DFT results

At the r2SCAN+D4 level, the rhombohedral Ga$_{4}$HfSe$_{6}$(0001) surface (R$\bar{3}$m, rhombohedral) shows an ionization energy of 5.79 eV.
According to r²SCAN, the (001) surface of scheelite-type CaMoO4 (I41/a) has an ionization energy of 7.74 eV.
According to r2SCAN+rVV10, the trigonal WSeS(0001) surface (P$\bar{3}$m1, trigonal) has an ionization energy of 5.27 eV.
According to r²SCAN, the trigonal LiGaN(0001) surface (P$\bar{3}$m1, trigonal) has an ionization energy of 2.76 eV.
According to r²SCAN, the (001) surface of BiTiF7 (P21) has an ionization energy of 9.60 eV.
At the r2SCAN+rVV10 level, the monoclinic Na$_{2}$PrAsSeS$_{3}$(101) surface (P2$_{1}$, monoclinic) (remark: 4f levels left out) shows an ionization energy of 4.78 eV.
According to r²SCAN, the orthorhombic Bi$_{3}$NbO$_{7}$(010) surface (C222$_{1}$, orthorhombic) has an ionization energy of 5.22 eV.
According to r²SCAN, the monoclinic BaMgPt$_{2}$O$_{6}$(001) surface (C2/m, monoclinic) has an ionization energy of 2.37 eV.
At the r²SCAN level, the orthorhombic LiGaAl$_{3}$P$_{3}$Se$_{2}$(010) surface (Cmc2$_{1}$, orthorhombic) shows an ionization energy of 5.40 eV.
At the r²SCAN level, the monoclinic NaSbP$_{2}$S$_{6}$(10$\bar{1}$) surface (P2$_{1}$, monoclinic) shows an ionization energy of 6.38 eV.
According to r²SCAN, the tetragonal ZnAl$_{2}$Te$_{4}$(101) surface (P$\bar{4}$2c, tetragonal) has an ionization energy of 5.45 eV.
At the r2SCAN+rVV10 level, the rhombohedral LiAsSe$_{2}$(10$\bar{1}$4) surface (R$\bar{3}$m, rhombohedral) shows an ionization energy of 4.82 eV.
At the r2SCAN+rVV10 level, the monoclinic Sn$_{5}$S$_{6}$(100) surface (C2/m, monoclinic) shows an ionization energy of 5.43 eV.
At the r2SCAN+rVV10 level, the trigonal Li$_{3}$YSb$_{2}$(0001) surface (P$\bar{3}$m1, trigonal) shows an ionization energy of 3.17 eV.
According to r2SCAN+rVV10, the triclinic Ba$_{16}$CuZn$_{3}$Ga$_{4}$N$_{16}$(1$\bar{4}$2) surface (P$\bar{1}$, triclinic) has an ionization energy of 2.08 eV.
At the r²SCAN level, the orthorhombic CaLaAgSeS$_{2}$(001) surface (Pnma, orthorhombic) shows an ionization energy of 4.41 eV.
At the r²SCAN level, the orthorhombic Tl$_{5}$TiF$_{9}$(110) surface (Pmc2$_{1}$, orthorhombic) shows an ionization energy of 6.52 eV.
According to r2SCAN+rVV10, the rhombohedral K$_{2}$Li$_{2}$SrBi$_{2}$(0001) surface (R$\bar{3}$m, rhombohedral) has an ionization energy of 1.65 eV.
According to r²SCAN, the orthorhombic Mg$_{2}$SeS(120) surface (Pna2$_{1}$, orthorhombic) has an ionization energy of 6.42 eV.
At the r²SCAN level, the orthorhombic Cs$_{2}$Se$_{2}$S(110) surface (Pmn2$_{1}$, orthorhombic) shows an ionization energy of 3.78 eV.
According to r²SCAN, the orthorhombic Ag$_{2}$CuPSe$_{4}$(010) surface (Pmn2$_{1}$, orthorhombic) has an ionization energy of 5.07 eV.
At the r²SCAN level, the monoclinic AgGeSbS$_{3}$(111) surface (P2$_{1}$/c, monoclinic) shows an ionization energy of 5.30 eV.
At the GGA-PBEsol level, the rhombohedral Cs$_{6}$HgTl$_{6}$Ge$_{6}$(10$\bar{1}$1) surface (R$\bar{3}$, rhombohedral) shows an ionization energy of 2.65 eV.
According to r²SCAN, the rhombohedral In$_{3}$GaO$_{6}$(21$\bar{3}$1) surface (R$\bar{3}$, rhombohedral) has an ionization energy of 6.20 eV.
At the r²SCAN level, the (110) surface of Al2WO6 (P42/mnm) shows an ionization energy of 7.77 eV.
At the r²SCAN level, the monoclinic NiV$_{2}$O$_{6}$(11$\bar{1}$) surface (P2$_{1}$/c, monoclinic) shows an ionization energy of 7.30 eV.
At the r²SCAN level, the (110) surface of CuAlO2 (Pna21) shows an ionization energy of 4.94 eV.
According to r²SCAN, the cubic AgCd$_{4}$P$_{11}$(110) surface (F$\bar{4}$3m, cubic) has an ionization energy of 5.32 eV.
At the r2SCAN+rVV10 level, the monoclinic K$_{2}$PrSbS$_{4}$(100) surface (P2/c, monoclinic) (remark: 4f levels left out) shows an ionization energy of 5.68 eV.
At the r2SCAN+rVV10 level, the trigonal Au$_{3}$AsS$_{3}$(0001) surface (P$\bar{3}$m1, trigonal) shows an ionization energy of 6.08 eV.
According to r2SCAN+rVV10, the (010) surface of HfSnS3 (Cmc21) has an ionization energy of 5.35 eV.
According to r2SCAN+rVV10, the (10-14) surface of Cu2Mg2CdTe4 (P-3m1) has an ionization energy of 4.50 eV.